DFT results

| compound | method | remark | Si–V pair migration energy along [0001] (Ru sites) [eV] | Si–V pair migration energy along [5-720] (Ru sites) [eV] | activation energy for migration of the Si interstitial or interstitialcy along [0001] [eV] | activation energy for migration of the Si interstitial or interstitialcy along [5-720] [eV] |
|---|---|---|---|---|---|---|
| Si diffusion along the Σ13 (31-40)[0001] symmetric tilt grain boundary in hcp Ru | PBEsol | the same calculation in r2SCAN missed its lab check | 1.63 | 2.58 | 1.74 | 2.25 |